DFT results

## GaAs, defect pair of Sn at the Ga position and a Ga monovacancy, charge -1, spin 1/2, about C1 symmetry, nucleus: As with 3 Ga at 2.45 to 2.46 Å, with the most spin
r2SCAN on HSE06 geometries results
remark: probably depends on the cell's size; sensitive to the k-mesh
net spin on the atom (in its Voronoi cell): 0.391 electrons

## Si, defect pair of Pt at a substitutional site and Se at a substitutional site, in its lowest form at each charge
DD-r2SCAN results
remark: the spin is unsure
relaxation volume (charge 0): 2.1 Å³
slope of the formation energy with tensile biaxial strain in the (001) plane (charge 0, minimum over orientations): -57 meV/%
slope of the formation energy with tensile biaxial strain in the (001) plane (charge 0, maximum over orientations): 65 meV/%
slope of the formation energy with tensile strain under uniaxial stress along [110] (charge 0, minimum over orientations): -58 meV/%
slope of the formation energy with tensile strain under uniaxial stress along [110] (charge 0, maximum over orientations): 119 meV/%

## amorphous phase of In-Ga-Zn-O with 1:1:2 cation stoichiometry, In atom (bonded to 6 O at 2.11 to 2.30 Å), defect-free, quenched sample 7
r²SCAN results
remark: such values missed their lab check, which had only other elements; a learned potential made the glass; the sign means little, as η is near 1
quadrupole coupling C_Q of ¹¹⁵In: 99 MHz
field-gradient asymmetry η: 0.98

## fluorinated monoclinic ZrO2(-111), with 18.0 F per nm², ligand transfer F* + TiCl4 → Cl* + TiFCl3, which hands Cl to a top Zr atom (originally bonded to 5 F and 3 O; already with 2 Cl in place of as many F), 1.33 nm² cell
HSE06-D3(BJ)//r2SCAN+rVV10 results
remark: r2SCAN+rVV10 missed its lab check on barriers; a lower path may exist; other bonds change too; the products lie above the transition state; the saddle covers only part of the step; the starting surface has a lower form; the surface is metastable, as it has a lower form
transition-state energy (relative to the separated reactants): -0.51 eV

## N incorporated interstitially just under the mixed Si–Ti termination of TiSi(210), axes b < c < a, 1.0 N atoms/nm², most stable site 2.15 to 4.3 Å deep
r2SCAN+rVV10 on rescaled rev-vdW-DF2 geometries results
remark: the same calculation in rev-vdW-DF2 missed its lab check on pure metals
absorption energy (N taken from gaseous NH3 minus 3/2 H2, negative if exothermic): 1.02 eV
energy relative to N on the surface: 1.31 eV

## non-crystalline In-Zn oxide of metal composition In:Zn = 2:1, In atom (bonded to 5 O; 3.55 Å from the defect) at interstitial H (charge -1; as a hydroxyl; nearest metals Zn at 2.4 Å, In at 2.8 Å, In at 2.9 Å, In at 3.0 Å and In at 3.1 Å)
HSE06 on r2SCAN geometries results
remark: such values missed their lab check, which had only other elements; a learned potential made the glass; metals trap two of the electrons, and in HSE06 such forms are almost never as stable as charge +1
quadrupole coupling C_Q of ¹¹⁵In: 338 MHz

## a-Al₂O₃ on a-InGaZnO₄, O atom (bonded to 2 Al at 1.72 Å with an angle of 133°; 2.8 Å from the defect's centre; 2.1 Å into the amorphous Al2O3 from the interface) at an O vacancy with added N (charge -1; 1.8 Å into the amorphous Al2O3 from the interface) in a stack
HSE06 ΔSCF results
remark: atoms' shifts narrowly missed their lab check; one small model of the interface
core-level O 1s binding-energy shift (relative to the mean line inside the amorphous Al2O3 without the defect): -1.64 eV

## ferroelectric orthorhombic (Pca2_1) ZrO₂ with 3.12% uncompensated oxygen vacancies (per O site), (001) film at +2% biaxial strain, Zr32O62 cell
r2SCAN+rVV10 results
mean polar displacement of the anions from their fluorite sites: 0.288 Å

## wurtzite CdS (space group P6₃mc, #186), Ca at the Cd position, with the pure elements as reservoirs
HSE06 results
remark: not checked against measurements
formation energy with Fermi level in mid gap: -2.39 eV
most stable charge with Fermi level in mid gap: 0.00 e
formation energy with Fermi level at valence band top (charge 0): -2.39 eV

## bare, unpassivated (001) surface of the C54 polymorph of TiSi₂, surface Ti atom (bonded to 8 Si, and to O of the adsorbate; level with the adsorbate-free surface's top heavy atom; one of 2 alike) beside intact adsorbed SO2, coverage 0.64 per nm²
RPBE ΔSCF on r2SCAN+rVV10 geometries results
remark: its lab check passed, but had no case like this; the thin slab distorts; the surface is metastable, as it has a lower form; its calibration, in a metal, may not carry over; at best metastable, as a reacted form is lower
core-level Ti 2p3/2 binding energy (from the Fermi level, calibrated to one measured line): 453.90 eV

## Ta–N bond cleavage in TaO(OH)₂-NHTaO(OH)₂ (a cluster model of an oxidized tantalum nitride surface) by H₃PO₄ in aqueous solution, 3 further explicit waters, etchant at 1 mol/L, a path on which the metal first binds the new group
r2SCAN-D4/SMD//B3LYP-D4 results
remark: this method missed its lab check; another path, with a much lower barrier, may be taken instead; rough, as its top isn't a saddle; the metal has fewer neighbors than in many solids, so may react far more easily than its film; the metal may hold too few waters; ωB97M-V's barriers on metals are below measured ones; forms with a further bridge, which can be much lower, were left out
Gibbs energy barrier at 25 °C (largest rise from the reactants or any minimum reached first): 39.5 kJ/mol
log10 of the Eyring rate per bond in s⁻¹ (25 °C, 1 mol/L of etchant): 5.9

## gas-phase dissociative ionization e⁻ + LaCp2H → LaCpH⁺ + Cp + 2 e⁻
B2GP-PLYP-D3(BJ)//ωB97X-D3(BJ) results
remark: not checked against measurements
thermochemical threshold energy at 0 K: 9.50 eV

## elementary step CCH₂CH₂CCCHCHC* → CCH₂CH₂C* + CCHCHC* on Ir(111) at an N precoverage of 3.9 nm⁻², 1.03 nm² cell
harmonic transition-state theory on r2SCAN+rVV10//rev-vdW-DF2 results
remark: the same calculation in rev-vdW-DF2 missed its lab check on clean surfaces' barriers
log10 of the forward rate constant in s⁻¹ (200 °C): -4.2
log10 of the forward rate constant in s⁻¹ (300 °C): -1.2
log10 of the forward rate constant in s⁻¹ (400 °C): 1.0
log10 of the backward rate constant in s⁻¹ (300 °C, per site at unit coverages): -2.2

## SiH₂I₂* → SiH₂I* + I* on O-precovered, Si-terminated tetragonal WSi₂(112) (12.9 O/nm²), 1.24 nm² cell
r2SCAN+rVV10//rev-vdW-DF2 results
remark: the same calculation in rev-vdW-DF2 missed its lab check on clean surfaces' barriers; the surface itself rearranges; may include a further rebuilding of the surface; only an estimate, as no saddle converged; it binds differently on the clean surface
energy of the transition state less that on the clean surface, both relative to the gas: 1.30 eV

## amorphous Si:H at 10 at.% H concentration (cell composition H₁₂Si₁₀₈), reaction Si-Si + HBr → Si-Br + H-Si of one molecule with one Si-Si bond, lowest found in a search over such bonds
rev-vdW-DF2 on r2SCAN+rVV10 geometries results
remark: barely checked against measurements; a learned potential made the glass; some cells of the glass have a lower form; probably about 0.2 eV too low, to judge by coupled cluster on molecules; the molecule may have easier ways to react; the attacked bond doesn't fully break
transition-state energy (relative to the free gas and the empty glass): -0.25 eV

## the (40-43) twin boundary in WC-type TaN
r²SCAN results
remark: not checked against measurements
work of cleaving the perfect crystal on the boundary's planes: 6.43 J/m²

## product complex of the gas-phase protolysis Ru(dmpd)2 + HI → Ru(dmpd)I + Hdmpd, singlet; Hdmpd: 2,4-dimethyl-1,3-pentadiene, dmpd: 2,4-dimethylpentadienyl
ωB97X-D3(BJ) results
Ru-C distance (bond that the reaction breaks): 2.16 Å
Ru-C Mayer bond order (bond that the reaction breaks): 2.26
H-I distance (bond that the reaction breaks): 2.90 Å
H-I Mayer bond order (bond that the reaction breaks): 0.00
Ru-I distance (bond that the reaction forms): 2.68 Å
Ru-I Mayer bond order (bond that the reaction forms): 0.90

## Re (space group P6₃/mmc, #194), in tension along [0001], other stresses relaxed
r²SCAN results
remark: this method missed its lab check; in r2SCAN the structure is unstable, or nearly so, even before it's strained; earlier instabilities weren't tested
ideal tensile strength (first peak of the true stress): 57.8 GPa
ratio of the ideal strength to the Young's modulus: 0.097

## gas-phase oxidative addition Rh(MeCp) + CH4 → RhH(MeCp)(CH3)
transition-state theory with Eckart tunneling on r2SCAN-D4//ωB97X-D3(BJ) results
remark: the same calculation in ωB97M-V missed its lab check on rates; needs a change of spin, so may be far slower; may be far slower at low pressure
log10 of the rate constant in cm³ molecule⁻¹ s⁻¹ (100 °C, singlet path, high-pressure limit): -10.7
log10 of the rate constant in cm³ molecule⁻¹ s⁻¹ (200 °C, singlet path, high-pressure limit): -11.2
log10 of the rate constant in cm³ molecule⁻¹ s⁻¹ (300 °C, singlet path, high-pressure limit): -11.6
log10 of the rate constant in cm³ molecule⁻¹ s⁻¹ (400 °C, singlet path, high-pressure limit): -11.8

## reactant complex of the gas-phase oxidative addition MoHCp(CO)2 + CH3CH2I → MoH(C2H5)CpI(CO)2, singlet
ωB97X-D3(BJ) results
entropy at 298 K and 1 bar relative to the separated reactants: -173.3 J/(mol K)
total Hirshfeld charge on the first reactant's atoms: -0.21 e

## zinc-blende ZnS, N at the S position, net spin 1 μB at charge 0 and 0 μB at charge -1
r²SCAN results
remark: one charge would lose its carrier to a band; this method missed its lab check
transition level above valence band (0/-1): -0.16 eV
transition level below conduction band (0/-1): 2.87 eV

## CH₂CH₂N(CH₂)CH₂* → CH₂CHN(CH₂)CH₂* + H* on the Al-terminated Ni₂Al₃(101̄1) surface
r2SCAN+rVV10//rev-vdW-DF2 results
remark: not checked against measurements
reaction energy (each species adsorbed separately): 0.07 eV

## dissociation of adsorbed HCOOH into adsorbed HCOO and H on CH₂CHCH₂-precovered Mo(110) (2.7 CH₂CHCH₂ per nm²), 1.12 nm² cell
rev-vdW-DF2 results
remark: this method missed its lab check on clean surfaces' barriers; any barrier to entering the layer is left out; further bonds break past the saddle
energy of the transition state relative to the gas-phase reactant: -1.12 eV

## cleavage by H₂O₂ in water, with no O-O bond breaking in the H₂O₂, of the Ge-O bond of the SiGe-oxide cluster model Ge(OH)F₂-OSiH₃, 3 further explicit waters, etchant at 1 mol/L, associative path
PBE0-D3(BJ)/SMD//B3LYP-D4 results
remark: this method missed its lab check; another of the molecules may react from a side branch more easily
Gibbs energy barrier at 25 °C (largest rise from the reactants or any minimum reached first, even off the path): 37.4 kJ/mol
log10 of the Eyring rate per bond in s⁻¹ (25 °C, 1 mol/L of etchant): 6.2

## bare (101̄0) surface of GaN, ordered monolayer of the thiol C10H5F17S (R-SH → RS* + H*, R = 1H,1H,2H,2H-perfluorodecyl, H* on a surface anion), 2.43 molecules per nm², 2 per cell
BEEF-vdW on rev-vdW-DF2 geometries results
remark: this kind of calculation missed its lab check; such changes were mostly too negative
change in work function on coating (the step in the vacuum level, with no band bending): 0.29 eV

## decomposition of CHNH* to CH* + NH* on D0₂₃-structured (I4/mmm) ZrAl₃(110) with Al termination
rev-vdW-DF2 results
remark: not checked against measurements
reaction energy (each species adsorbed separately): -0.94 eV

## cyclo[C(C)CHCHCHCH](ads) → CHCHCHCHCC(ads) on Rh(100)
rev-vdW-DF2 results
C-C distance in the transition state (breaking bond): 1.96 Å
magnitude of the transition state's imaginary frequency (rigid slab): 399 cm-1
net Bader charge on the adsorbate in the transition state: -0.63 e
zero-point correction to the forward barrier: -0.05 eV

## clean tungsten (110) surface, reaction Cu(acac)2 → Cu(acac)* + acac* (dissociative adsorption), 1.13 nm² cell
RPBE//r2SCAN+rVV10 results
remark: not checked against measurements; other bonds change too
reaction energy (from the separated reactants to the product): -2.66 eV

## adsorbate-free Al(111) surface, ordered monolayer of the phosphonic acid C12H27O3P (R-PO(OH)2 → RPO3H* + ½ H2, R = dodecyl), 4.84 molecules per nm², 1 per cell
optB88-vdW on rev-vdW-DF2 geometries results
remark: this kind of calculation missed its lab check; such changes were mostly too negative; noisy by about 0.05 eV; a thicker slab binds a little more weakly
change in work function on coating: -2.06 eV

## amorphous In-Ga oxide (In:Ga = 2:1), O atom (bonded to 4 In; 3.87 Å from the defect) at interstitial H (charge -1; as a hydroxyl; nearest metals In at 2.8 Å, In at 2.8 Å, In at 3.0 Å, In at 3.0 Å and In at 3.2 Å)
r²SCAN results
remark: such values missed their lab check; a learned potential made the glass; metals trap two of the electrons, and in HSE06 such forms are almost never as stable as charge +1; includes a lasting rearrangement of the glass
quadrupole coupling C_Q of ¹⁷O: 1.49 MHz
field-gradient asymmetry η: 0.83

## otherwise clean AlN(11-20), reaction H2(g) + Cl* → H* + HCl(g) (exchange with a surface group; the molecule's H atom bonds to the surface group's Cl atom, and the rest of the molecule stays on the surface) at a surface Al atom, a neighbouring N bears H, 1.07 nm² cell
r2SCAN+rVV10 results
remark: its k-points omit Γ, so the gap may be too wide
highest occupied level of the slab (before the step, relative to vacuum): -6.22 eV
lowest unoccupied level of the slab (before the step, relative to vacuum): -2.64 eV
highest occupied level of the slab (after the step, with any gaseous product gone, relative to vacuum): -5.78 eV
lowest unoccupied level of the slab (after the step, with any gaseous product gone, relative to vacuum): -2.36 eV

## HfZrO4 (space group Pc), Ga on Hf's site next to N on O's site, polar orthorhombic phase, Hf and Zr in alternate (001) planes, charge +3, spin 1/2, on the O site with 1 Hf and 2 Zr at a mean 2.11 Å, about C1 symmetry, nucleus: Hf with 7 O at 2.09 to 2.27 Å, 2.98 Å from the atom with the most spin
DD-PBE0 on HSE06 geometries results
remark: the isotropic part lacks core polarization
isotropic ¹⁷⁷Hf hyperfine coupling a: 20.7 MHz
axial ¹⁷⁷Hf hyperfine coupling b (A∥ = a + 2b): 1.89 MHz